Formula & Symmetry & Method & Result \\
\hline
rhombohedral MgZn$_4$SSe$_4$ & R3m & PET-OMat-S (machine-learned potential) & K$_0$ 55 GPa \\
CsRb2ReO4 & I-4 & MACE-MPA-0+D3(BJ) (machine-learned potential) & Hill-averaged shear modulus G$_H$ 11.91 GPa; polycrystalline Young's modulus (Hill) 31.98 GPa; elastic stiffness c11 71.42 GPa; elastic stiffness c12 26.72 GPa; elastic stiffness c13 24.37 GPa; elastic stiffness c33 34.21 GPa \\
trigonal Ba-Sr-Ga compound Ba$_2$SrGa$_2$ & P$\bar{3}$m1 & DFT-r2SCAN & density 4.345 g/cm3; average nearest-neighbor distance 3.370 Å; a-axis length 5.537 Å; c 7.222 Å; average distance from the Ga site to its 11 nearest neighbors 3.552 Å \\
ZnIn2SnSb4 & I-42m & DFT-PBEsol & elastic stiffness c44 28.68 GPa; Voigt-Reuss-Hill Poisson ratio ν$_{VRH}$ 0.290; speed of sound (longitudinal, polycrystalline) 3.605 km/s; transverse elastic wave velocity in the polycrystal 1.960 km/s; elastic-constant Debye temperature T$_D$ 203.4 K \\